DFT results

crystal & space group & functional & result \\
\hline
rhombohedral F$_6$Re & R$\bar{3}$m & r²SCAN+rVV10 & largest atom-resolved magnetic moment 0.43 μB; saturation magnetization 0.00 T; energy change from FM to the most stable non-FM ordering -1 meV per magnetic atom \\
monoclinic Al$_3$FeO$_6$ & Pm & r2SCAN & formation enthalpy -2.79 eV atom⁻¹ \\
Cs2I5Br & Pm & HSE06 & V/N 59.8 A^3/atom \\
SrAg5 & P6/mmm & r2SCAN & net magnetization 0.00 μ_B/atom \\